Cr₃FO₁₂Sr₅ (P6₃, hexagonal) | r2SCAN+U | conduction-band effective mass 13.00 m0
O₄ScW (Cmmm, orthorhombic) | r2SCAN+U | electron mass parallel to the a-axis 0.66 m0 | me*[001] 1.3 m0
CoLi₂MnO₈P₂ (P2₁/m, monoclinic) | r2SCAN+U | conduction-band effective mass 37.00 m0
Ba2GaSbS5 (Pnma) | r2SCAN+rVV10 | single-crystal elastic constant C11 70.4 GPa | single-crystal elastic constant C12 17.4 GPa | single-crystal elastic constant C13 14.9 GPa | single-crystal elastic constant C22 67.9 GPa | single-crystal elastic constant C23 29.1 GPa | single-crystal elastic constant C33 49.3 GPa
NSiY₃ (Cmcm, orthorhombic) | r2SCAN | shear modulus G 58.9 GPa | Young's modulus of elasticity 147 GPa | Poisson's ratio (μ) 0.24 | ρ 4.91 g cm⁻³ | B 95.0 GPa | universal anisotropy 0.28
C₁₀H₈AgN₃O₂ (P2/c, monoclinic) | r2SCAN+rVV10 | main component Vzz of the EFG tensor at Ag 18.0 ×10²¹ V/m² | EFG asymmetry (Ag) 0.95 | main component Vzz of the EFG tensor at O -19.0 ×10²¹ V/m² | EFG asymmetry (O) 0.55 | magnitude of the O quadrupole coupling constant 11.8 MHz | highest-frequency O NQR line 3.35 MHz
Al₇AuSr₂ (P4̄m2, tetragonal) | r2SCAN | main component Vzz of the EFG tensor at Sr 1.24 ×10²¹ V/m² | EFG asymmetry (Sr) 0.56 | magnitude of the Sr quadrupole coupling constant 9.17 MHz | highest-frequency Sr NQR line 1.49 MHz
CoH₆LiRb₂ (P3̄m1, trigonal) | r2SCAN | Rb 4p PDOS per atom integrated over occupied states 6.0 | centre of gravity of the occupied Rb 4p states with respect to the top of the valence band -10.81 eV | Co 3d PDOS per atom integrated over occupied states 8.0 | centre of gravity of the occupied Co 3d states with respect to the top of the valence band -0.65 eV | H 1s PDOS per atom integrated over occupied states 1.4 | centre of gravity of the occupied H 1s states with respect to the top of the valence band -2.51 eV
CuTi₃ (P4/mmm, tetragonal) | r2SCAN | single-crystal elastic constant C11 204 GPa | single-crystal elastic constant C12 62.9 GPa | single-crystal elastic constant C13 106 GPa | single-crystal elastic constant C33 172 GPa | single-crystal elastic constant C44 77.4 GPa | single-crystal elastic constant C66 43.5 GPa
AuInMgPt (F4̄3m, cubic) | r2SCAN | σ_abs/V for a small spherical nanoparticle in water at λ = 400–700 nm 19 μm²/μm³ | σ_abs/V for a small spherical nanoparticle in water at λ = 700–1350 nm 3.7 μm²/μm³
FeMn₂Nb₃ (P4/mmm, tetragonal) | r2SCAN | intraband plasma frequency 4.13 eV | square root of the mean-square Fermi velocity 3.81 ×10⁵ m/s | product of resistivity and mean free path 13.3 ×10⁻¹⁶ Ω m² | plasma frequency along the direction where it is lowest 3.93 eV | maximum Drude plasma frequency 4.22 eV | electrical resistivity times electron mean free path (ρ·λ) for transport along the best axis 13.0 ×10⁻¹⁶ Ω m²
CsEu(BH4)3 (P21212) | r2SCAN | europium site moment 6.75 μ_B